First-principles data

compound  symmetry  case  functional  remark  result  experimental value
C5Mo4SiW2  No. 156  Ga_Si, substituted fraction x = 1/4  rev-vdW-DF2  doubtful: it includes the strain energy of another functional's geometry  substitution energy 0.07 eV  -
Ta-Ru compound Ta8Ru  No. 139  (110) surface, 20.7 Å thick  hybrid DFT (HSE06)  -  work function 4.98 eV  -
oP10-B4Fe  -  C_B (6-fold site), substituted fraction x = 1/32  DFT (r2SCAN)  -  substitution energy 1.71 eV  -
wurtz-stannite CdCu2S4Si  -  As_Cu, substituted fraction x = 1/8  hybrid DFT (HSE06)  -  computed widest gap near the Fermi level 1.899 eV; computed gap between filled and empty levels 1.899 eV  undoped CdCu2S4Si (orthorhombic, Pmn21): band gap = 2.45 eV
Ni2O7P2(110) surface  No. 12  5.0 Å thick  vdW-DF-cx  not the ground state  largest spin moment on one atom 1.618 μB  -
Ti-Ta-Nb-Ru compound Ti3TaNb2Ru6  No. 164  (10-10) surface, 11.4 Å thick  hybrid DFT (HSE06)  -  density of states within about 0.2 eV of the Fermi level 0.497 states/eV per atom  -
tantalum molybdenum carbide Ta3Mo3C4  No. 99  -  r2SCAN+SOC  -  density of states within about 0.2 eV of the Fermi level 0.493 states/eV per atom  -
Li-Ca-Bi compound LiCaBi  No. 62  (100) surface, 15.4 Å thick  DFT (LDA)  doubtful: it includes the strain energy of another functional's geometry  surface energy 0.95 J/m²  -
lanthanum tungsten oxide La2W2O9  No. 2  Sc_W (5-fold site), substituted fraction x = 1/4  hybrid DFT (HSE06)  -  lattice constant a 7.027 Å; lattice constant b 7.550 Å; lattice constant c 7.384 Å; mean distance from the doped site to its 5 nearest neighbours 2.030 Å; change in volume per atom 2.094 %  -
SrPd2Si2  I4/mmm  (100) surface, 8.5 Å film  HSEsol  doubtful: it includes the strain energy of another functional's geometry  surface energy 1.16 J/m²  -
barium calcium nickel germanide BaCaNi4Ge2  No. 187  (11-20) surface, 4.1 Å thick  r2SCAN+rVV10  -  computed band gap 0.00 eV  -
L12 Ir3Sc  -  -  DFT (r2SCAN)  -  lattice constant a 3.918 Å  -
Ir-Zn-Ga compound IrZnGa4  No. 140  neutral V_Ir, 24-atom host supercell, chemical potentials taken from the elemental phases  DFT (PBEsol)  -  formation energy 1.89 eV  -
Fe-Co-Pd compound FeCo3Pd2  No. 164  (10-10) surface, 6.8 Å thick  HSEsol  -  work function 4.56 eV  -
Fe-Co-Pt-Ni compound Fe6CoPtNi4  No. 8  neutral Pt_Ni (site 3 of 4), 36-atom host supercell, chemical potentials taken from the elemental phases  r2SCAN+rVV10  doubtful: it includes the strain energy of another functional's geometry  formation energy -0.58 eV  -
Mo2S4Te2W  No. 8  -  r2SCAN+rVV10  -  hole mass (harmonic mean over directions) 1.040 m_e  -
strontium silver bismuth selenide SrAgBiSe3  No. 11  (010) surface, 6.3 Å thick  DFT (PBEsol)  -  electron affinity 3.83 eV  -
rock-salt PbSe  No. 225  Ni_Pb, substituted fraction x = 1/16  DFT (r2SCAN)  -  net spin moment of the cell 2 μB; largest spin moment on one atom 1.407 μB  -
Fe-Pt compound Fe8Pt  No. 139  (100) surface, 4.3 Å thick  DFT (r2SCAN)  -  work function 3.78 eV  -
Mg-Ag-In compound Mg3AgIn12  No. 123  Ga_In (site 2 of 5), dopant: Ga, 8.33%  WC  -  density of states within about 0.4 eV of the Fermi level 0.397 states/eV per atom  -
TaPd5Al4  P4/mmm  (101) surface, 8.7 Å film  DFT (r2SCAN)  -  work function 4.27 eV  -
Y-Ir-Bi compound YIrBi  No. 189  (10-10) surface, 6.6 Å thick  MS0  -  density of states within about 0.2 eV of the Fermi level 0.661 states/eV per atom  -
AgAlO2  Pna21  V substituting for Ag, 1 in 8  DFT (r2SCAN)  doubtful: the moment doesn't fit the electron count, so bands are partly filled on this k-mesh  net spin moment of the cell 2.993 μB; largest spin moment on one atom 2.369 μB  -
MgSc2Pd4Sn  R-3m  (11-20) surface, 9.1 Å film  HISS  -  computed band gap 0.00 eV  -
silver bromide AgBr  -  slab cut parallel to the (110) plane, ~14 Å thick, outermost Ag replaced by Na  HSEsol  -  computed band gap 2.50 eV  -
Rb2NaMnH6  P-3m1  neutral Mn vacancy, 60-atom cell  hybrid DFT (HSE06)  doubtful  computed widest gap near the Fermi level 1.477 eV  -
Cu2GeHgSSe3  No. 8  Zn_Cu, substituted fraction x = 1/8  hybrid DFT (HSE06)  -  computed widest gap near the Fermi level 0.510 eV; computed gap between filled and empty levels 0.000 eV  -
scandium indium gallium nitride Sc2In3GaN6  No. 6  neutral V_Sc (site 1 of 2), 24-atom supercell  r2SCAN+D3(BJ)-ATM  -  computed gap between filled and empty levels 0.000 eV  -
Mg2Pd3Sn3  P63/mcm  (11-20) surface, 7.9 Å film  DFT (r2SCAN)  -  surface energy 1.13 J/m²  -
Y-Ni-Zn compound Y3Ni2Zn  No. 123  neutral V_Y (next to 8 Ni and 6 Y), 24-atom host supercell, chemical potentials taken from the elemental phases  PET-OMat-S (machine-learned potential)  -  formation energy 2.27 eV  -
BrCaI2K(010) surface  No. 11  6.9 Å thick  DFT (LDA)  -  electron affinity 2.36 eV  -
Ru-Ir-Ni-Al compound RuIr2NiAl4  No. 99  Pt_Ir (14-fold site), substituted fraction x = 1/8  HSE03  -  density of states within about 0.4 eV of the Fermi level 0.193 states/eV per atom  -